First-principles data

crystal & system & method & remark & Si-29 contact hyperfine constant [MHz] & ²⁹Si anisotropic hyperfine parameter b (with A∥ = a + 2b) [MHz] \\
\hline
diamond cubic elemental silicon & substitutional Mn dopant (Mn$_{Si}$), charge 0, spin 3/2, about C3v symmetry, nucleus: Si with 4 Si at 2.36 to 2.37 Å, 5.94 Å from the atom with the most spin, mean of 6 alike & DD-PBE0 on HSE06 geometries & may be spin-contaminated; the isotropic part lacks core polarization & 2.03 & 0.81 \\